Simulation summary

compound	space group	theory	formation energy [eV per atom]
Fe<sub>14</sub>O<sub>19</sub>(OH)<sub>4</sub>·H<sub>2</sub>O	C2	r2SCAN+U+rVV10	-1.57
GaAlO<sub>3</sub>	R3c	r2SCANh	-2.71
BiVO<sub>4</sub>	P4/nbm	DFT-r2SCAN	-2.06
ScTiSi	P4/nmm	DFT-r2SCAN	-0.74